Simulation summary

Task: estimate the r2SCAN+rVV10 result for melt-quenched amorphous Zn–Ga–Ge–O (17.2 at.% Zn, 11.9 at.% Ga, 11.9 at.% Ge and 58.9 at.% O) (remark: a learned potential made the glass).
Answer: mean Born charge of Ga 2.95 e, mean Born charge of Ge 3.39 e, mean Born charge of O -1.92 e and mean Born charge of Zn 2.17 e

Task: estimate the r2SCAN+rVV10 result for melt-quenched amorphous Si–Zr–B–O (24 at.% Si, 6.8 at.% Zr, 3 at.% B and 66.2 at.% O) (remark: a learned potential made the glass).
Answer: mean Born charge of B 2.21 e, mean Born charge of O -1.75 e, mean Born charge of Si 3.32 e and mean Born charge of Zr 4.40 e

Task: estimate the r2SCAN+rVV10 result for melt-quenched amorphous Ge₃PSe₂S₄ (remark: a learned potential made the glass).
Answer: mean Born charge of Ge 2.49 e, mean Born charge of P 0.84 e, mean Born charge of S -1.45 e and mean Born charge of Se -1.23 e

Task: estimate the r2SCAN+rVV10 result for melt-quenched amorphous Zn–Sn–O (34.5 at.% Zn, 10.3 at.% Sn and 55.2 at.% O) (remark: a learned potential made the glass).
Answer: mean Born charge of O -2.06 e, mean Born charge of Sn 3.89 e and mean Born charge of Zn 2.12 e

Task: estimate the r2SCAN+rVV10 result for melt-quenched amorphous Zn–In–Zr–O (19.3 at.% Zn, 13 at.% In, 9.6 at.% Zr and 58.1 at.% O) (remark: a learned potential made the glass).
Answer: mean Born charge of In 3.29 e, mean Born charge of O -2.28 e, mean Born charge of Zn 2.15 e and mean Born charge of Zr 5.04 e

Task: estimate the r2SCAN+rVV10 result for melt-quenched amorphous Hf–Al–O (18.8 at.% Hf, 17.4 at.% Al and 63.8 at.% O) (remark: a learned potential made the glass).
Answer: mean Born charge of Al 2.94 e, mean Born charge of Hf 4.82 e and mean Born charge of O -2.22 e

Q: What does r2SCAN+rVV10 give for melt-quenched amorphous Hf–Si–Al–O–N (21.5 at.% Hf, 13.3 at.% Si, 4.3 at.% Al, 30.4 at.% O and 30.4 at.% N) (remark: a learned potential made the glass)?
A: The mean Born charge of Al is 3.00 e, the mean Born charge of Hf is 4.66 e, the mean Born charge of N is -2.81 e, the mean Born charge of O is -2.38 e and the mean Born charge of Si is 3.35 e.

Q: What does r2SCAN+rVV10 give for melt-quenched amorphous Ga–In–Zn–O (16.9 at.% Ga, 13.6 at.% In, 11.9 at.% Zn and 57.6 at.% O) (remark: a learned potential made the glass)?
A: The mean Born charge of Ga is 2.91 e, the mean Born charge of In is 3.22 e, the mean Born charge of O is -2.05 e and the mean Born charge of Zn is 2.14 e.

Q: What does r2SCAN+rVV10 give for melt-quenched amorphous In–Si–Ge–O (18.6 at.% In, 9.8 at.% Si, 8 at.% Ge and 63.6 at.% O) (remark: a learned potential made the glass)?
A: The mean Born charge of Ge is 3.38 e, the mean Born charge of In is 3.26 e, the mean Born charge of O is -1.89 e and the mean Born charge of Si is 3.29 e.

Task: estimate the r2SCAN+rVV10 result for melt-quenched amorphous Ti–Zr–O (20.7 at.% Ti, 12.7 at.% Zr and 66.7 at.% O) (remark: a learned potential made the glass).
Answer: mean Born charge of O -2.65 e, mean Born charge of Ti 5.16 e and mean Born charge of Zr 5.53 e

Task: estimate the r2SCAN+rVV10 result for melt-quenched amorphous GeTeSe (atomic ratio Ge:Te:Se = 5:32:63) (remark: a learned potential made the glass).
Answer: mean Born charge of Ge 2.63 e, mean Born charge of Se -0.74 e and mean Born charge of Te 1.09 e

Q: What does r2SCAN+rVV10 give for melt-quenched amorphous AsSe (atomic ratio As:Se = 9:91) (remark: a learned potential made the glass)?
A: The mean Born charge of As is 1.58 e and the mean Born charge of Se is -0.14 e.

Task: estimate the r2SCAN+rVV10 result for melt-quenched amorphous Si–K–Na–O (22.2 at.% Si, 13.3 at.% K, 8.9 at.% Na and 55.6 at.% O) (remark: a learned potential made the glass).
Answer: mean Born charge of K 1.16 e, mean Born charge of Na 1.04 e, mean Born charge of O -1.61 e and mean Born charge of Si 2.91 e

Task: estimate the r2SCAN+rVV10 result for amorphous Si56Al23Mg21 oxide (remark: a learned potential made the glass).
Answer: mean Born charge of Al 2.69 e, mean Born charge of Mg 2.03 e, mean Born charge of O -1.67 e and mean Born charge of Si 3.14 e

Task: estimate the r2SCAN+rVV10 result for amorphous As27Ge15Se43Te15 (remark: a learned potential made the glass).
Answer: mean Born charge of As 0.94 e, mean Born charge of Ge 2.36 e, mean Born charge of Se -1.29 e and mean Born charge of Te -0.48 e

Task: estimate the r2SCAN+rVV10 result for melt-quenched amorphous Al–Y–O–N (23.5 at.% Al, 20.8 at.% Y, 34 at.% O and 21.7 at.% N) (remark: a learned potential made the glass).
Answer: mean Born charge of Al 2.54 e, mean Born charge of N -2.64 e, mean Born charge of O -2.30 e and mean Born charge of Y 3.62 e

Task: estimate the r2SCAN+rVV10 result for melt-quenched amorphous Hf–Sr–O (24.2 at.% Hf, 13.6 at.% Sr and 62.1 at.% O) (remark: a learned potential made the glass).
Answer: mean Born charge of Hf 4.59 e, mean Born charge of O -2.35 e and mean Born charge of Sr 2.55 e

Q: What does r2SCAN+rVV10 give for melt-quenched amorphous Si–B–O–N (30.6 at.% Si, 9.1 at.% B, 31.4 at.% O and 29 at.% N) (remark: a learned potential made the glass)?
A: The mean Born charge of B is 1.97 e, the mean Born charge of N is -2.09 e, the mean Born charge of O is -1.78 e and the mean Born charge of Si is 3.22 e.

Q: What does r2SCAN+rVV10 give for amorphous Al47Si21Hf19Ti13 oxide (remark: a learned potential made the glass)?
A: The mean Born charge of Al is 2.92 e, the mean Born charge of Hf is 4.66 e, the mean Born charge of O is -1.99 e, the mean Born charge of Si is 3.38 e and the mean Born charge of Ti is 4.23 e.